Calculated properties

[DFT-PBE] 2H-LiNbS2 in P63/mmc: formation enthalpy = -1.4 eV per atom
[DFT-PBEsol] Pd₂GeSi in P4/mmm, (110) face, 6.5 Å film (remark: doubtful): density of states N(E) averaged over approximately EF ± 0.2 eV = 0.431 states/eV per atom
[DFT-PBEsol] CdHgSSe in R3m, (112̄0) face, 8.5 Å film: CBM depth below vacuum = 4.6 eV
[DFT-r2SCAN] MgCdSSe in P3m1, neutral Mg vacancy (VMg), 36-atom cell, from the pure elements: E_f = 5.9 eV
[DFT-PBE] FeCo₈S₈ in Fm3̄m: calculated band-gap energy = 0.0 eV
[DFT-PBE] Ga4AlAs5 in R3m, neutral Ga vacancy (site 1 of 4), 30-atom cell: average nearest-neighbor outward relaxation at the defect site = -0.233 Å, largest displacement of a host atom = 0.256 Å
[PBE+D3(BJ)] In₄AlP₂As₃ in R3m, (112̄0) face, 8.5 Å film: valence band maximum below the vacuum level = 5.0 eV
[DFT-PBEsol] SnGe₇Si₄ in P3m1, neutral Si vacancy (VSi) (site 3 of 4), 48-atom cell, from the pure elements: E_f = 1.5 eV
[r2SCAN+D3(BJ)] BiSbSTe₂ in R3m, 2D form, 3 layers (remark: doubtful: the gap is so narrow that the bands may be crossed or inverted): calculated smallest valence-to-conduction band gap at the same k-point = 0.081 eV
[DFT-r2SCAN] HfCoNiSi₂ in P4/nmm, (100) face, 7.4 Å film: calculated band-gap energy = 0.0 eV
[PBE+D3(BJ)] BiSb₃STe₅ in R3m, As dopant on a Te site (AsTe) (site 1 of 5), 1 in 20 (remark: doubtful): cell parameter along the c axis = 58.57 Å
[DFT-r2SCAN] Cu: unit-cell edge length a = 3.579 Å; vs experiment: a = 3.615 Å (ccp)
[PBE+D3(BJ)] BiSbTe₃ in Cm, 2D form, 1 layer: energy of cleavage = 0.5 J m-2
[PBE+D3(BJ)] stishovite (SiO2) in P42/mnm, (001) surface, 16.2 Å film: valence band maximum below the vacuum level = 6.7 eV; vs experiment: SiO2 (amorphous): ionisation energy 9.4 eV
[PET-OMat-S (machine-learned potential)] HfTaZr2Fe8 in P3m1: VRH shear modulus G = 61.57 GPa, modulus of elasticity (Hill average) = 154.2 GPa, frequency of the highest optical mode at Γ in the computed cell = 321.9 1/cm, ΔE_mix vs. P6̄m2 HfZrFe₄ and P6̄m2 TaZrFe₄ = 1.499 meV per atom
[r2SCAN+SOC] Cd₂SnSe₃ in P3̄m1, Sb dopant on a Sn site (SbSn), 1 in 4: density of states N(E) averaged over approximately EF ± 0.4 eV = 0.127 states/eV per atom
[TPSS] anatase-type ZrO2 in I41/amd, (001) surface, 16.2 Å film (remark: doubtful: it includes the strain energy of another functional's geometry): surface energy = 1.1 J m-2; vs experiment: ZrO2 (amorphous): mean surface energy 0.5 J/m² (surface in air, drop solution calorimetry)
[PET-MAD-S 1.6 (machine-learned potential)] Nb₂WMo₂ in C2/m: wavenumber of the lowest-lying optical phonon at the Brillouin zone centre (negative if imaginary) = 119.5 1/cm
[MACE-MPA-0 (machine-learned potential)] LaZn₂ in Imma, (110) face, 9.8 Å film: surface energy = 1.0 J m-2
[DFT-PBEsol] InAlGa2AsPSb2 in Cm: harmonic average of the effective mass of holes over crystal directions = 0.077 m_0, VRH shear modulus G = 33.04 GPa, modulus of elasticity (Hill average) = 83.69 GPa, frequency of the highest optical mode at Γ in the computed cell = 361.5 1/cm, ΔE_mix vs. Cm InGa₃AsPSb₂ and Cm InAl₃AsPSb₂ = -6.503 meV per atom
[PET-OMAD-S (machine-learned potential)] NbMoSSe₃ in P3m1, neutral Mo antisite on the Se site (MoSe) (site 3 of 3), 24-atom cell, from the pure elements (remark: doubtful: it includes the strain energy of another functional's geometry): E_f = 3.9 eV
[MACE-MPA-0 (machine-learned potential)] Nb₂Cr₂CN in P4mm, (110) face, 6.4 Å film: surface energy = 2.1 J m-2
[DFT (LDA)] In₃GaS₆ in R3: calculated width of the largest electronic gap close to EF = 0.294 eV, calculated E_LUMO − E_HOMO = 0.294 eV
[DFT-PBE] ZnCl2 in I-42d, (110) surface, 8.3 Å film: surface energy = 0.2 J m-2